Calculated properties

| Formula | System | Method | Remark | Trap energy E_T − E_V for the 0/-1 transition, with respect to the a-ZrO2 valence band [eV] |
|---|---|---|---|---|
| H_i point defect near the interface of a-ZrO2 on a-Al2O3 | 5.8 Å from interface 2 in a-ZrO2, bonded to 1 O for q = +1 and to 2 Zr for q = -1 | HISS | one site in one model; a metastable level in HSE06; the H stays a proton, with its electrons on the stack's own atoms; the same calculation in HSE06 missed its lab check | 4.00 |